PbLaCsF6 (P3), neutral point defect Li_i, 27-atom cell
functional: DFT-HSE06
remark: doubtful: a hybrid seldom loses a moment, so this one has probably kept a false state from its start
calculated largest eigenvalue gap in the neighborhood of the Fermi level: 4.795 eV
calculated HOMO-LUMO energy gap ΔE_HL: 0.000 eV
net magnetic moment of the simulation cell (spin only): 0.000 μ_B
maximum site-projected spin moment: 0.000 μ_B

Ga2In4TeSe5 (P3m1), point defect Ge_Ga (next to 1 In and 3 Se), 1 in 6
functional: revPBE0
remark: doubtful
calculated largest eigenvalue gap in the neighborhood of the Fermi level: 0.621 eV
calculated HOMO-LUMO energy gap ΔE_HL: 0.621 eV

HgMgSe2 (Pmn21), point defect Cl_Se (next to 1 Hg and 3 Mg), 1 in 16
functional: DFT-HSE06
calculated largest eigenvalue gap in the neighborhood of the Fermi level: 1.099 eV
calculated HOMO-LUMO energy gap ΔE_HL: 0.000 eV

HfPbTl2Se4 (C2/c), neutral point defect V_Pb, 32-atom cell
functional: rev-vdW-DF2
calculated largest eigenvalue gap in the neighborhood of the Fermi level: 0.641 eV
calculated HOMO-LUMO energy gap ΔE_HL: 0.000 eV